{"compound": "Sc10Sn3Sb3", "space_group": "P-62m", "system": "neutral Sb vacancy, 32-atom cell", "method": "HSE06", "DOS within ~0.4 eV of E_F [states/eV per atom]": 0.647}
{"compound": "PtSb5Ti10", "space_group": "I422, No. 97", "method": "HSEsol", "DOS within ~0.4 eV of E_F [states/eV per atom]": 0.530}
{"compound": "alpha-Pt2Si", "system": "Bi substituting for Pt, substitution level 1/32", "method": "vdW-DF2", "DOS within ~0.4 eV of E_F [states/eV per atom]": 0.332}
{"compound": "CoPd5", "space_group": "R32, No. 155", "system": "Mn substituting for Co, substitution level 1/4", "method": "PBEsol", "length of lattice vector a [Å]": 4.701, "unit-cell parameter c [Å]": 13.34, "avg. dopant–NN distance (12 neighbors) [Å]": 2.730, "per-atom volume change ΔV/V_0 [%]": 0.728}
{"compound": "Ir9ScTi2", "space_group": "P4/mmm, No. 123", "system": "Ag substituting for Ir (site 1 of 4), 11.1% Ag-doped", "method": "PBEsol", "DOS within ~0.4 eV of E_F [states/eV per atom]": 0.771}
{"compound": "Hf3Sn2S2Se8", "space_group": "P-3m1", "system": "Ga substituting for Sn, 1 in 6", "method": "mBEEF", "remark": "doubtful: it includes the strain energy of another functional's geometry", "ΔE_sub [eV]": 0.82}
{"compound": "Al2PdPt8", "space_group": "C2/m, No. 12", "method": "PBEsol", "E_f [eV/atom]": -0.48}
{"compound": "Br5ClKV2", "space_group": "Cm, No. 8", "method": "r2SCAN", "net magnetic moment μ [μB/atom]": 0.56}
{"compound": "(001)-oriented Ag3Au2 surface", "space_group": "C2/m, No. 12", "system": "13.6 Å thick film", "method": "vdW-DF-cx", "DOS within ~0.2 eV of E_F [states/eV per atom]": 0.258}
{"compound": "(100)-oriented GeIrMg surface", "space_group": "P4/nmm, No. 129", "system": "12.2 Å thick film", "method": "PBEsol", "work function φ [eV]": 4.33}
{"compound": "BeAg2SnS4", "space_group": "I-42m", "method": "mBEEF", "hole conductivity effective mass (directional harmonic mean) [m_e]": 0.450}
{"compound": "(100)-oriented BaCaZn surface", "space_group": "P4/nmm, No. 129", "system": "9.6 Å thick film", "method": "HSEsol", "remark": "doubtful", "DOS within ~0.2 eV of E_F [states/eV per atom]": 0.839}
{"compound": "(311)-oriented AlY3 surface", "space_group": "Pm-3m, No. 221", "system": "8.5 Å thick film", "method": "r2SCAN", "γ_surf [J/m2]": 1.16}
{"compound": "(010)-oriented Al2GaRhSc3Sn2 surface", "space_group": "Amm2, No. 38", "system": "17.9 Å thick film", "method": "r2SCAN", "DOS within ~0.2 eV of E_F [states/eV per atom]": 0.366}
{"compound": "CdPbS4Sn2", "space_group": "Pm, No. 6", "system": "neutral S-site vacancy (next to 4 Pb and 2 Sn), 32-atom supercell, referenced to the pure elements", "method": "HSE06", "remark": "doubtful: it includes the strain energy of another functional's geometry", "ΔE_f [eV]": 1.96}
{"compound": "(10-11)-oriented PtV4 surface", "space_group": "R-3m, No. 166", "system": "10.5 Å thick film", "method": "PET-MAD-S 1.6 (machine-learned potential)", "γ_surf [J/m2]": 3.00}
{"compound": "(110)-oriented FeMnSnTa surface", "space_group": "F-43m, No. 216", "system": "12.9 Å thick film", "method": "r2SCAN+rVV10", "work function φ [eV]": 4.62}
{"compound": "(010)-oriented NiRhY3 surface", "space_group": "P21/m, No. 11", "system": "5.9 Å thick film", "method": "r2SCAN", "DOS within ~0.2 eV of E_F [states/eV per atom]": 0.680}
{"compound": "MgCd2Hg2S5", "space_group": "Imm2", "system": "(100) surface, 4.1 Å film", "method": "PBEsol", "theoretical smallest valence-to-conduction band gap at the same k-point [eV]": 1.621}
{"compound": "(110)-oriented Hf5Rh4Ru surface", "space_group": "P4/mmm, No. 123", "system": "4.6 Å thick film", "method": "PET-MAD-S 1.6 (machine-learned potential)", "γ_surf [J/m2]": 1.76}
{"compound": "(100)-oriented AgCuNiSn surface", "space_group": "Ama2, No. 40", "system": "8.7 Å thick film", "method": "HSE06", "DOS within ~0.2 eV of E_F [states/eV per atom]": 0.305}
{"compound": "Rh2Ru", "space_group": "I4/mmm, No. 139", "system": "neutral Ru-site vacancy, supercell size: 27 atoms", "method": "r2SCAN", "DOS within ~0.4 eV of E_F [states/eV per atom]": 1.119}
{"compound": "Mo5Se8Te2", "space_group": "Cm", "method": "r2SCAN+D3(BJ)", "hole conductivity effective mass (directional harmonic mean) [m_e]": 1.026}
{"compound": "(110)-oriented Al2Au7Mg surface", "space_group": "I4/mmm, No. 139", "system": "8.5 Å thick film", "method": "r2SCAN", "DOS within ~0.2 eV of E_F [states/eV per atom]": 0.269}
{"compound": "(010)-oriented CrTa5 surface", "space_group": "Cmmm, No. 65", "system": "13.6 Å thick film", "method": "HSE06", "work function φ [eV]": 4.93}
{"compound": "MgPb2S2Se", "space_group": "P3m1", "system": "neutral Pb vacancy (next to 3 S and 3 Se), 24-atom cell", "method": "r2SCAN+rVV10", "theoretical width of the largest electronic gap close to E_F [eV]": 0.953, "theoretical energy separation between the highest filled and lowest empty states [eV]": 0.047}
{"compound": "(110)-oriented monoclinic O2Zr surface", "system": "10.9 Å thick film", "method": "optPBE-vdW", "theoretical band-gap energy [eV]": 3.71, "lab value": "bulk O2Zr (monoclinic, P21/c): band gap 5.83 eV (direct)"}
{"compound": "Cd3MgS6Zn2", "system": "(10-10)-cut slab, approximately 12 Å in thickness, {11-20}-oriented with respect to the parent hexagonal axes", "method": "WC", "electron affinity (EA) [eV]": 4.11}
{"compound": "NiPtSi2", "space_group": "Pmn21, No. 31", "method": "PBEsol+DMFT", "maximum dynamically screened moment of a d shell in the paramagnetic state [μ_B]": 0.039, "largest instantaneous d-shell moment m_inst [μ_B]": 0.981, "quasiparticle mass enhancement factor m*/m_b": 1.082}
{"compound": "As4Ga7HgP4", "space_group": "P1, No. 1", "system": "middle dopant pair", "method": "PET-OMat-S (machine-learned potential)", "remark": "doubtful: the cell, or its vacuum, may be too small for this result", "defect pairing energy (negative when pairing is favourable) [eV]": 0.052}
{"compound": "Ga2IrSr2", "space_group": "C2/m, No. 12", "system": "neutral Ga interstitial, 30-atom supercell, referenced to the pure elements", "method": "PBEsol", "ΔE_f [eV]": 0.51}
{"compound": "Tl6SI4", "space_group": "P4/mnc", "system": "neutral Tl vacancy (site 2 of 2), 44-atom cell", "method": "HSE06", "remark": "doubtful: a missing or small moment may come from starting with too little spin, or none", "theoretical width of the largest electronic gap close to E_F [eV]": 2.167, "theoretical energy separation between the highest filled and lowest empty states [eV]": 0.000, "lab value": "undoped Tl6SI4 (P4/mnc): band gap 2.04 eV"}